Simulation summary

At the HSE level, PtS (P42/m) (-1% biaxial strain in the (100) plane) shows a lattice constant c of 6.527 Å, a density of 11.19 g/cm³, a mean distance to the nearest neighbour of 2.310 Å, a shortest distance from Pt to its first shell of neighbours of 2.298 Å, a longest distance from Pt to its first shell of neighbours of 2.342 Å and a strain normal to the (100) plane of 1.059 %. In the lab, unstrained PtS (cooperite, P42/mmc) shows a density of 10.2 g/cm³ (calculated from X-ray cell).
According to PBE0, wolframite-type indium vanadate ((100) biaxial strain, ε = +2%) has a calculated band gap of 3.62 eV.